{"compound": "gas-phase dissociation AsCl2(NHtBu)⁺ → AsCl(NHtBu)⁺ + Cl", "method": "ωB97M-V//ωB97X-D3(BJ)", "remark": "not checked against measurements; the ion is at best metastable", "fragmentation energy at 0 K [eV]": 1.46}
{"compound": "vapor-phase elimination of atomic F from NbF₂ to give NbF", "method": "CCSD(T)//ωB97X-D3(BJ)", "remark": "not checked against measurements", "ΔE_diss(0 K) [eV]": 6.72}